Calculated properties

1. wurtzite-type CoO(0001) surface with a bridging OH coverage of 5.7 nm⁻² (model of the native oxide of Co), reaction Ru(dmbd)(CO)3 → C9H9O3Ru* + H* (by C-H scission; Ru(dmbd)(CO)3 = tricarbonyl(2,3-dimethylbutadiene)ruthenium), supercell area of 1.40 nm²: optB88-vdW//r2SCAN+rVV10 (remark: not checked against measurements; this method nearly closes the oxide's gap) ΔE_rxn (separated reactants → adsorbed products) -0.19 eV
2. the reaction Ir(hfac)(CO)2* + O* → Ir(CO)2* + CF3C(O)2CHC(CF3)O* on Ir(111), hfac: hexafluoroacetylacetonate: r2SCAN+rVV10//rev-vdW-DF2 (remark: this method puts whole depositions too far uphill) reaction energy with each species adsorbed separately 0.39 eV